First-principles data

crystal & space group & system & functional & remark & result & measured \\
\hline
zinc-blende InP & F-43m & +2% biaxial strain in the (111) plane & PET-OMat-S (machine-learned potential) & - & strain energy Es 8.144 meV/atom; mean biaxial stress (tension positive) 2.398 GPa & - \\
Pd & - & uniaxial [001] strain of +2.4% & LDA & - & density of states within about 0.2 eV of the Fermi energy 2.128 states/eV per atom; Fermi velocity averaged over the Fermi surface 3.003 10⁵ m/s; directionally averaged bare plasma frequency 7.477 eV; ab-plane unscreened plasma frequency 7.486 eV; ħω_p,c 7.459 eV; product of resistivity and electron mean free path, averaged over directions 3.987 10⁻¹⁶ Ω m² & unstrained Pd (Fm-3m): plasma energy = 5.67 eV (from infrared Drude fit, optical), plasma energy = 6.5 eV (crystalline, Drude fit), plasma energy = 5.5 eV \\
cristobalite-type BPO₄ & - & +3% equibiaxial strain in (100), other strain components zero & PBEsol+D3 & - & hole effective mass (harmonic mean over directions) 4.180 m₀; strain energy Es 12.00 meV/atom; mean biaxial stress (tension positive) 6.163 GPa & - \\
CaMg₂Sb₂ & P3̄m1 & - & GW (G0W0 from PBE) & - & calculated E_gap 1.43 eV & - \\
NaZnSb & P4/nmm & pressurized to 1 GPa & PBE+D3(BJ) & doubtful: the cell isn't fully relaxed & density of states within about 0.2 eV of the Fermi energy 0.079 states/eV per atom & - \\
W₃Ni & Pm3̄m & - & PET-OMat-S (machine-learned potential) & - & E_form 0.18 eV per atom & - \\
NaSnSi & P4/nmm & - & r2SCAN & without LO-TO splitting & ω_max(Γ) 253 1/cm & - \\
MoB₂ & P6/mmm & keeping the VB₂ lattice & optB86b-vdW & - & ρ0λ within the basal plane 5.353 10⁻¹⁶ Ω m²; ρ0λ along c 4.132 10⁻¹⁶ Ω m² & - \\
TiAl₂B₆ & R3̄m & - & LDA & - & polycrystalline longitudinal sound velocity 10.73 km s⁻¹; speed of sound (shear waves, polycrystal) 6.418 km s⁻¹; Debye temperature from elastic wave velocities 1048 K & - \\
KCl & - & - & r2SCAN+D4 & - & hole effective mass (harmonic mean over directions) 1.700 m₀ & - \\
delafossite ScCuO2 & R-3m & at 2.5 GPa & PBEsol & without LO-TO splitting & ω_max(Γ) 706 1/cm & - \\
L12 MgAg₃ & - & -2.4% equibiaxial strain in (001), other strain components zero & WC & - & density of states within about 0.2 eV of the Fermi energy 0.265 states/eV per atom; Fermi velocity averaged over the Fermi surface 12.74 10⁵ m/s; mean biaxial stress (tension positive) -5.377 GPa & - \\